Simulation summary

3R-WS2 (R3m), sheet, 1 layer
functional: HSEsol
electron affinity (EA): 3.8 eV

CaSnO3 (Cmcm), (110) surface, 12.0 Å film
functional: HSEsol
electron affinity (EA): 3.5 eV

Pb2SSe (I41/amd), (110) surface, 8.5 Å film
functional: LAK
electron affinity (EA): 3.1 eV

BeZnS2 (110) surface (I-42d), 5.4-Å-thick slab
functional: DFT-LDA
electron affinity (EA): 3.9 eV

HgZn2Se2Te (11-20) surface (P3m1), 8.4-Å-thick slab
functional: r2SCAN meta-GGA
electron affinity (EA): 4.1 eV

Pb4SnS4Te (R3m), (11-20) surface, 8.5 Å film
functional: DFT (PBEsol)
remark: doubtful: the cells may differ in a second way, such as a distortion that only some of them made, so their differences needn't come from the stated change
electron affinity (EA): 3.5 eV

SrAgBiSe3 (010) surface (P2_1/m), 8.4-Å-thick slab
functional: HSE06 hybrid DFT
electron affinity (EA): 3.6 eV

Ag2HfCl6, neutral chlorine vacancy in a sheet, simulation box of 36 atoms
functional: r2SCAN meta-GGA
electron affinity (EA): 4.6 eV

ordered Si0.5Ge0.25Sn0.25 (010) surface (Fmm2), 14.5-Å-thick slab passivated with hydrogen
functional: DFT (PBEsol)
electron affinity (EA): 4.0 eV

Ta2W2S7Se (Cm), 2D sheet, 1L nanosheet
functional: rVV10
remark: doubtful
electron affinity (EA): 5.8 eV

Ga3N2P (100) surface (Imm2), 8.5-Å-thick slab
functional: r2SCAN meta-GGA
electron affinity (EA): 3.9 eV

YVO3 (Pnma), (100) surface, 11.2 Å film
functional: r2SCAN meta-GGA
electron affinity (EA): 3.3 eV

Cd3S2Te (10-10) surface (P6_3mc), 11.1-Å-thick slab
functional: DFT-LDA
electron affinity (EA): 4.8 eV

SrTcO3 (100) surface (C2/m), 18.2-Å-thick slab
functional: r2SCAN meta-GGA
electron affinity (EA): 3.1 eV

RaAg2SnSe4 (001) surface (I222), 8.5-Å-thick slab
functional: HISS
electron affinity (EA): 3.7 eV

SrV3O8 (110) surface (C2/m), 9.3-Å-thick slab
functional: HSE06 hybrid DFT
electron affinity (EA): 4.0 eV